compound; space group; system; method; remark; calculated bandgap energy [eV]; experiment
monoclinic Zr2CoGe; P21/m; +1% biaxial strain in the (010) plane; r²SCAN; -; 0.0; -
3R-WS2; R3m; +4.5% shear strain between [1-100] and [11-20]; r²SCAN; -; 1.3; unstrained WS2 (3R, R3m): optical gap = 2.07 eV
tetragonal CBr4; I-42m; -; r²SCAN+D3(BJ); -; 2.9; -
orthorhombic Mg2Si; Pnma; -; PBEsol+D3(BJ); -; 0.0; Mg2Si (antifluorite, Fm-3m): band gap = 0.77 eV (0 K, indirect)
orthorhombic Ge3SeTe2; Pmmn; +1% biaxial strain in the (100) plane; HSE; -; 0.6; -
trigonal CsPdO6Br; P312; +0.75% biaxial strain in the (11-20) plane; GGA-PBEsol; -; 1.3; -
tetragonal CdGa2SiAs4; I-42m; -; HSE; -; 1.2; -
monoclinic NiVO4; C2/m; +3% uniaxial strain along [010]; HSE; doubtful; 0.9; -
tetragonal BaTa7O9; P4/mmm; -; HSEsol; -; 0.0; -
monoclinic V3MnO8; Cm; -; HSE; doubtful; 1.1; -
Ba2CuAgSb2; P-6m2; -; WC; -; 0.0; -
NbAu2; P6/mmm; -; OFR2; -; 0.0; -